Relaxed structures from a DFT study of interstitial V at the perfect screw dislocation in Si (Fd-3m)

They can include metastable forms and reference structures, such as a clean host or a free molecule. Learned potentials proposed many of the starting structures, and made any amorphous part.

The defect in the dipole's cell (Si576V, charge +2, net moment 3 μB), relaxed in r2SCAN:
577
Lattice="20.3435 -18.8596 1.9249 19.8426 18.8596 -1.9245 0 0 15.3992" pbc="T T T"
Si 28.891 9.813 -0.954
Si 13.283 8.959 -0.69
Si 26.657 9.074 -0.732
Si 13.279 6.604 -0.624
Si 24.416 13.008 -0.573
Si 17.763 5.873 -0.46
Si 24.437 5.927 -0.53
Si 19.976 9.035 -0.493
Si 15.502 9.764 -0.548
Si 22.196 9.842 -0.534
Si 15.501 12.125 -0.52
Si 22.194 12.2 -0.484
Si 19.981 6.679 -0.449
Si 17.724 12.907 -0.446
Si 17.745 15.265 -0.371
Si 17.791 3.519 -0.319
Si 19.941 16.113 -0.293
Si 19.861 18.464 -0.056
Si 13.57 -0.454 0.049
Si 15.735 0.362 -0.028
Si 39.066 0.395 0.003
Si 5.601 0.443 0.079
Si 28.776 0.535 0.284
Si 24.637 -3.505 0.394
Si 13.505 -2.813 0.359
Si 5.49 2.787 0.356
Si 34.521 3.476 0.382
Si 26.855 -2.694 0.532
Si 32.303 2.652 0.512
Si 11.32 -3.703 0.644
Si 7.722 3.509 0.607
Si 11.308 -6.022 0.719
Si 7.712 5.884 0.702
Si 29.14 -6.674 0.837
Si 30.013 6.669 0.848
Si 30.023 9.028 0.923
Si 9.057 -6.687 1.045
Si 9.927 6.651 1.05
Si 9.925 9.016 0.97
Si 31.355 -5.905 1.184
Si 27.746 3.688 1.246
Si 27.761 6.006 1.172
Si 12.164 9.756 1.192
Si 25.547 9.848 1.241
Si 31.347 -3.532 1.283
Si 12.204 2.675 1.35
Si 14.409 5.84 1.347
Si 25.548 12.212 1.301
Si 6.766 -2.665 1.379
Si 16.631 6.638 1.44
Si 23.323 6.706 1.406
Si 16.627 8.994 1.39
Si 23.32 9.063 1.374
Si 18.847 9.796 1.433
Si 14.387 12.899 1.406
Si 4.548 -3.489 1.501
Si 33.578 -2.79 1.54
Si 25.563 2.796 1.53
Si 14.425 3.482 1.493
Si 21.104 5.902 1.483
Si 18.849 12.151 1.471
Si 21.063 12.963 1.466
Si 10.286 -0.551 1.602
Si 18.915 2.734 1.639
Si 21.125 3.546 1.616
Si 21.037 15.316 1.607
Si 33.464 -0.452 1.798
Si 25.494 0.437 1.839
Si 23.331 -0.381 1.918
Si 2.208 0.422 1.904
Si 12.405 0.352 1.883
Si 18.988 0.384 1.905
Si 35.682 0.371 1.869
Si 16.781 -0.433 1.955
Si 6.679 -0.34 2.026
Si 19.163 -16.114 2.174
Si 21.374 -15.301 2.199
Si 21.276 -3.539 2.208
Si 16.832 -2.785 2.186
Si 21.35 -12.946 2.33
Si 19.088 -6.699 2.338
Si 21.306 -5.893 2.348
Si 14.62 -3.59 2.29
Si 23.486 -2.723 2.255
Si 35.661 2.712 2.254
Si 4.367 3.577 2.283
Si 16.882 -12.217 2.37
Si 23.569 -12.146 2.407
Si 16.876 -9.859 2.423
Si 23.565 -9.788 2.439
Si 19.098 -9.055 2.38
Si 14.632 -5.944 2.42
Si 14.659 -13.021 2.462
Si 25.785 -6.629 2.513
Si 10.156 -2.774 2.511
Si 12.414 -9.091 2.622
Si 25.785 -8.984 2.577
Si 12.418 -6.742 2.63
Si 28.019 -3.498 2.575
Si 31.148 3.478 2.557
Si 28.023 -5.866 2.699
Si 8.814 2.867 2.654
Si 31.152 5.845 2.698
Si 28.792 0.566 2.803
Si 8.713 0.561 2.93
Si 28.893 9.828 2.901
Si 7.937 -5.868 3.036
Si 11.058 5.846 3.043
Si 32.507 -6.75 3.104
Si 28.9 2.869 3.086
Si 26.663 9.073 3.145
Si 7.949 -3.5 3.154
Si 30.222 -2.761 3.208
Si 11.062 3.48 3.183
Si 13.282 6.628 3.232
Si 26.66 6.716 3.158
Si 13.274 8.99 3.168
Si 24.438 5.932 3.329
Si 15.503 9.76 3.301
Si 22.194 9.834 3.313
Si 15.496 12.115 3.333
Si 24.414 12.997 3.265
Si 34.718 -3.6 3.45
Si 17.757 5.865 3.388
Si 19.976 6.672 3.397
Si 19.974 9.029 3.355
Si 22.194 12.191 3.363
Si 17.71 12.917 3.398
Si 36.978 -2.801 3.483
Si 3.402 -2.717 3.485
Si 15.564 2.695 3.475
Si 17.779 3.509 3.526
Si 24.452 3.578 3.454
Si 17.724 15.273 3.549
Si 22.243 2.767 3.563
Si 19.923 16.12 3.568
Si 36.898 -0.38 3.73
Si 26.762 -0.339 3.712
Si 3.248 -0.378 3.818
Si 15.606 0.353 3.83
Si 22.289 0.417 3.831
Si 32.482 0.352 3.838
Si 39.116 0.399 3.835
Si 19.85 18.464 3.829
Si 13.381 -0.461 3.93
Si 20.1 -0.403 3.859
Si 5.413 0.438 3.897
Si 22.501 -16.088 4.096
Si 18.035 -15.338 4.131
Si 17.951 -3.569 4.126
Si 20.162 -2.754 4.104
Si 30.363 -0.546 4.135
Si 24.631 -3.487 4.242
Si 13.491 -2.805 4.208
Si 5.476 2.796 4.208
Si 34.506 3.492 4.234
Si 18.009 -12.982 4.274
Si 24.689 -12.929 4.333
Si 20.23 -12.176 4.265
Si 20.221 -9.819 4.307
Si 22.444 -9.016 4.349
Si 15.756 -6.726 4.332
Si 22.437 -6.657 4.298
Si 17.974 -5.924 4.257
Si 13.536 -12.241 4.432
Si 15.758 -9.082 4.363
Si 24.659 -5.849 4.394
Si 26.849 -2.663 4.359
Si 32.289 2.679 4.398
Si 26.912 -12.151 4.506
Si 13.539 -9.887 4.501
Si 26.908 -9.796 4.518
Si 11.26 -3.527 4.458
Si 7.661 3.684 4.494
Si 11.267 -5.902 4.554
Si 7.669 6.003 4.569
Si 29.135 -6.692 4.691
Si 30.016 6.653 4.688
Si 29.138 -9.05 4.766
Si 9.925 9.021 4.823
Si 30.02 9.016 4.765
Si 9.052 -6.669 4.902
Si 9.922 6.663 4.896
Si 31.395 -6.052 5.021
Si 27.801 5.886 5.035
Si 31.329 -3.735 5.079
Si 27.806 3.512 5.131
Si 12.156 9.765 5.071
Si 25.532 9.871 5.088
Si 6.778 -2.697 5.198
Si 12.214 2.646 5.228
Si 14.408 5.828 5.195
Si 16.628 8.993 5.242
Si 23.314 9.065 5.225
Si 25.534 12.224 5.155
Si 4.557 -3.506 5.338
Si 14.433 3.466 5.346
Si 21.096 5.906 5.332
Si 16.631 6.634 5.291
Si 23.313 6.708 5.257
Si 18.848 9.8 5.278
Si 18.85 12.16 5.318
Si 14.378 12.884 5.252
Si 21.069 12.967 5.311
Si 33.497 -2.84 5.403
Si 25.575 2.788 5.381
V 35.819 -2.013 5.54
Si 8.693 0.531 5.451
Si 18.906 2.735 5.485
Si 21.116 3.551 5.463
Si 21.05 15.321 5.452
Si 6.575 -0.373 5.731
Si 33.627 -0.428 5.699
Si 18.967 0.384 5.73
Si 25.686 0.444 5.659
Si 35.825 0.464 5.742
Si 16.778 -0.435 5.758
Si 23.461 -0.373 5.76
Si 2.213 0.421 5.804
Si 12.302 0.321 5.877
Si 19.174 -16.111 6.015
Si 21.388 -15.307 6.044
Si 16.825 -2.785 6.026
Si 14.615 -3.595 6.134
Si 21.288 -3.53 6.063
Si 23.503 -2.714 6.114
Si 35.671 2.787 6.118
Si 4.364 3.576 6.139
Si 21.357 -12.951 6.178
Si 16.883 -12.209 6.223
Si 19.1 -9.049 6.232
Si 19.093 -6.693 6.191
Si 21.313 -5.886 6.201
Si 14.66 -13.007 6.324
Si 23.577 -12.152 6.256
Si 16.878 -9.851 6.275
Si 23.566 -9.796 6.288
Si 14.632 -5.949 6.26
Si 12.407 -9.088 6.444
Si 25.794 -9.015 6.421
Si 12.409 -6.731 6.431
Si 25.784 -6.652 6.357
Si 28.003 -3.5 6.402
Si 8.823 2.753 6.361
Si 31.115 3.487 6.439
Si 28.01 -5.867 6.547
Si 10.166 -2.884 6.504
Si 31.133 5.856 6.555
Si 30.356 -0.568 6.655
Si 28.89 9.815 6.744
Si 10.268 -0.579 6.781
Si 7.92 -5.863 6.894
Si 30.251 -2.873 6.949
Si 11.041 5.842 6.886
Si 32.492 -6.74 7.016
Si 7.919 -3.499 7.033
Si 11.031 3.474 7.005
Si 26.65 6.726 6.959
Si 13.281 8.958 7.014
Si 26.656 9.074 6.967
Si 28.909 2.76 7.078
Si 13.278 6.603 7.076
Si 15.501 9.763 7.149
Si 24.415 13.008 7.125
Si 17.763 5.874 7.241
Si 24.437 5.927 7.17
Si 19.98 6.681 7.25
Si 19.974 9.039 7.207
Si 22.196 9.842 7.165
Si 15.499 12.122 7.191
Si 22.193 12.2 7.217
Si 3.423 -2.719 7.323
Si 15.58 2.704 7.334
Si 24.447 3.572 7.299
Si 17.724 12.901 7.259
Si 34.674 -3.624 7.352
Si 22.236 2.767 7.403
Si 17.79 3.52 7.381
Si 19.941 16.112 7.412
Si 36.969 -2.847 7.516
Si 17.75 15.249 7.474
Si 32.385 0.335 7.589
Si 22.286 0.415 7.634
Si 13.57 -0.454 7.748
Si 3.379 -0.376 7.679
Si 20.08 -0.403 7.684
Si 26.665 -0.371 7.704
Si 36.87 -0.439 7.675
Si 15.735 0.363 7.671
Si 39.068 0.383 7.695
Si 19.849 18.461 7.655
Si 5.603 0.442 7.779
Si 22.494 -16.087 7.96
Si 18.063 -15.326 7.98
Si 17.943 -3.564 7.972
Si 20.154 -2.753 7.95
Si 28.782 0.539 7.991
Si 18.016 -12.971 8.123
Si 20.237 -12.175 8.112
Si 22.437 -6.662 8.148
Si 17.966 -5.92 8.106
Si 24.644 -3.505 8.094
Si 13.505 -2.812 8.059
Si 5.489 2.786 8.057
Si 34.511 3.494 8.112
Si 24.691 -12.928 8.194
Si 20.224 -9.819 8.155
Si 15.752 -9.08 8.215
Si 22.446 -9.018 8.198
Si 15.747 -6.723 8.183
Si 24.66 -5.863 8.242
Si 26.865 -2.693 8.239
Si 32.297 2.665 8.221
Si 13.521 -12.225 8.287
Si 13.524 -9.861 8.348
Si 11.32 -3.703 8.343
Si 7.721 3.508 8.307
Si 26.906 -12.13 8.405
Si 26.906 -9.779 8.396
Si 11.308 -6.021 8.418
Si 7.71 5.882 8.402
Si 29.139 -6.675 8.54
Si 30.011 6.673 8.547
Si 29.143 -9.039 8.619
Si 30.021 9.031 8.621
Si 9.056 -6.686 8.743
Si 9.922 9.012 8.671
Si 9.925 6.649 8.75
Si 31.354 -5.908 8.892
Si 27.746 3.689 8.947
Si 27.76 6.007 8.871
Si 12.158 9.754 8.894
Si 25.546 9.848 8.94
Si 31.345 -3.535 8.991
Si 12.204 2.676 9.05
Si 14.408 5.841 9.048
Si 25.547 12.212 9.001
Si 6.767 -2.665 9.077
Si 16.63 6.641 9.14
Si 23.322 6.707 9.105
Si 16.625 8.998 9.093
Si 23.319 9.064 9.073
Si 18.847 9.796 9.134
Si 14.373 12.904 9.102
Si 4.549 -3.49 9.201
Si 25.563 2.795 9.229
Si 14.425 3.483 9.193
Si 21.103 5.904 9.182
Si 18.846 12.15 9.184
Si 21.06 12.964 9.166
Si 33.569 -2.793 9.27
Si 10.286 -0.551 9.302
Si 18.914 2.735 9.339
Si 21.125 3.547 9.315
Si 21.04 15.317 9.315
Si 33.458 -0.452 9.53
Si 25.498 0.436 9.539
Si 23.334 -0.381 9.616
Si 2.2 0.42 9.601
Si 12.405 0.352 9.583
Si 18.987 0.385 9.604
Si 35.678 0.361 9.602
Si 16.781 -0.432 9.654
Si 6.678 -0.34 9.727
Si 19.156 -16.121 9.882
Si 21.372 -15.308 9.9
Si 21.279 -3.539 9.907
Si 16.832 -2.784 9.885
Si 21.346 -12.951 10.032
Si 19.089 -6.698 10.037
Si 21.307 -5.893 10.048
Si 14.62 -3.589 9.989
Si 23.49 -2.722 9.954
Si 35.659 2.709 9.965
Si 4.365 3.575 9.982
Si 16.884 -12.213 10.074
Si 23.567 -12.149 10.107
Si 16.876 -9.855 10.123
Si 23.564 -9.791 10.139
Si 19.099 -9.054 10.08
Si 14.632 -5.943 10.119
Si 14.657 -13.004 10.167
Si 25.787 -6.63 10.214
Si 10.156 -2.774 10.21
Si 12.413 -9.089 10.322
Si 25.784 -8.985 10.277
Si 12.418 -6.74 10.329
Si 28.036 -3.499 10.283
Si 31.146 3.49 10.267
Si 28.024 -5.866 10.404
Si 8.814 2.867 10.354
Si 31.149 5.854 10.397
Si 28.797 0.564 10.512
Si 8.712 0.561 10.631
Si 28.892 9.829 10.601
Si 7.936 -5.868 10.735
Si 11.058 5.846 10.743
Si 32.503 -6.756 10.814
Si 28.9 2.869 10.787
Si 26.663 9.074 10.845
Si 7.948 -3.5 10.853
Si 30.241 -2.772 10.935
Si 11.062 3.48 10.883
Si 13.282 6.63 10.932
Si 26.659 6.717 10.858
Si 13.275 8.992 10.868
Si 24.437 5.932 11.028
Si 15.501 9.774 11.002
Si 22.193 9.835 11.013
Si 15.496 12.13 11.035
Si 24.412 12.997 10.965
Si 17.756 5.868 11.088
Si 19.976 6.672 11.098
Si 19.974 9.028 11.056
Si 22.192 12.192 11.063
Si 17.714 12.934 11.108
Si 34.71 -3.603 11.17
Si 3.403 -2.717 11.183
Si 15.564 2.696 11.174
Si 17.779 3.511 11.226
Si 24.452 3.578 11.154
Si 17.703 15.289 11.249
Si 36.912 -2.779 11.28
Si 22.243 2.768 11.262
Si 19.91 16.112 11.267
Si 26.764 -0.341 11.412
Si 3.242 -0.378 11.518
Si 36.879 -0.425 11.471
Si 15.606 0.354 11.529
Si 22.29 0.418 11.529
Si 39.084 0.392 11.533
Si 19.837 18.461 11.526
Si 13.38 -0.461 11.63
Si 20.101 -0.402 11.557
Si 5.408 0.437 11.596
Si 32.485 0.364 11.572
Si 22.497 -16.092 11.8
Si 18.033 -15.341 11.839
Si 17.952 -3.568 11.825
Si 20.163 -2.753 11.803
Si 30.369 -0.548 11.84
Si 24.634 -3.488 11.942
Si 13.491 -2.804 11.908
Si 5.474 2.795 11.908
Si 18.008 -12.983 11.976
Si 24.687 -12.931 12.034
Si 20.229 -12.178 11.966
Si 20.221 -9.82 12.007
Si 22.444 -9.017 12.049
Si 15.756 -6.724 12.032
Si 22.437 -6.658 11.998
Si 17.974 -5.923 11.956
Si 34.515 3.491 11.952
Si 13.535 -12.234 12.139
Si 15.758 -9.08 12.064
Si 24.66 -5.85 12.094
Si 26.854 -2.665 12.06
Si 32.293 2.688 12.097
Si 26.911 -12.151 12.205
Si 13.539 -9.881 12.202
Si 26.909 -9.797 12.218
Si 11.259 -3.527 12.157
Si 7.659 3.684 12.193
Si 11.267 -5.901 12.254
Si 7.669 6.003 12.268
Si 29.143 -6.69 12.393
Si 30.016 6.655 12.39
Si 29.138 -9.047 12.466
Si 9.927 9.021 12.522
Si 30.019 9.018 12.465
Si 9.052 -6.668 12.602
Si 9.922 6.663 12.595
Si 31.394 -6.026 12.722
Si 27.801 5.887 12.735
Si 31.407 -3.708 12.798
Si 27.806 3.513 12.832
Si 12.156 9.771 12.77
Si 25.532 9.872 12.789
Si 6.777 -2.697 12.897
Si 12.214 2.646 12.927
Si 14.408 5.829 12.894
Si 16.627 8.997 12.939
Si 23.314 9.065 12.925
Si 25.534 12.225 12.855
Si 4.558 -3.506 13.038
Si 14.433 3.466 13.046
Si 21.097 5.905 13.032
Si 16.63 6.637 12.991
Si 23.314 6.709 12.957
Si 18.849 9.797 12.981
Si 18.851 12.155 13.014
Si 14.376 12.908 12.956
Si 21.068 12.968 13.012
Si 33.587 -2.811 13.093
Si 25.575 2.788 13.08
Si 21.053 15.324 13.144
Si 8.691 0.531 13.151
Si 18.906 2.735 13.184
Si 21.117 3.551 13.163
Si 33.661 -0.453 13.392
Si 6.572 -0.373 13.429
Si 18.968 0.384 13.429
Si 25.684 0.444 13.357
Si 16.778 -0.435 13.457
Si 23.46 -0.373 13.458
Si 2.2 0.418 13.502
Si 35.822 0.37 13.452
Si 12.301 0.322 13.576
Si 19.17 -16.119 13.724
Si 21.381 -15.31 13.746
Si 16.825 -2.785 13.725
Si 14.615 -3.594 13.834
Si 21.287 -3.53 13.761
Si 23.502 -2.714 13.812
Si 35.677 2.708 13.803
Si 4.362 3.576 13.838
Si 21.355 -12.955 13.879
Si 16.883 -12.208 13.925
Si 19.1 -9.048 13.932
Si 19.093 -6.692 13.891
Si 21.313 -5.886 13.9
Si 14.662 -13.011 14.023
Si 23.575 -12.153 13.956
Si 16.879 -9.851 13.975
Si 23.565 -9.797 13.988
Si 14.632 -5.948 13.96
Si 12.407 -9.087 14.145
Si 25.792 -9.016 14.12
Si 12.409 -6.731 14.132
Si 25.783 -6.654 14.057
Si 28.004 -3.503 14.105
Si 8.822 2.753 14.06
Si 31.117 3.487 14.138
Si 28.008 -5.869 14.244
Si 10.165 -2.884 14.204
Si 31.134 5.855 14.255
Si 30.35 -0.579 14.358
Si 10.267 -0.579 14.48
Si 7.92 -5.864 14.594
Si 30.252 -2.885 14.634
Si 11.041 5.843 14.585
Si 32.499 -6.734 14.707
Si 7.918 -3.499 14.733
Si 11.03 3.475 14.705
Si 26.651 6.726 14.66
Si 28.911 2.759 14.778
Si 34.705 -3.6 15.015
Si 3.424 -2.718 15.023
Si 15.58 2.703 15.033
Si 24.447 3.572 14.999
Si 36.908 -2.775 15.102
Si 22.236 2.766 15.103
Si 32.384 0.33 15.253
Si 22.285 0.414 15.333
Si 3.376 -0.375 15.375
Si 20.079 -0.403 15.384
Si 26.658 -0.369 15.404
Si 36.88 -0.427 15.359
Si 20.153 -2.753 15.649
Si 22.493 -16.088 15.659
Si 18.043 -15.333 15.68
Si 17.942 -3.564 15.672
Si 18.016 -12.979 15.822
Si 20.234 -12.176 15.811
Si 22.436 -6.662 15.847
Si 17.966 -5.92 15.805
Si 24.691 -12.928 15.893
Si 20.224 -9.821 15.855
Si 15.752 -9.08 15.914
Si 22.444 -9.018 15.897
Si 15.747 -6.723 15.883
Si 24.658 -5.863 15.94
Si 13.524 -12.228 15.987
Si 13.525 -9.864 16.048
Si 26.906 -12.129 16.104
Si 26.907 -9.779 16.095
Si 29.143 -9.038 16.317
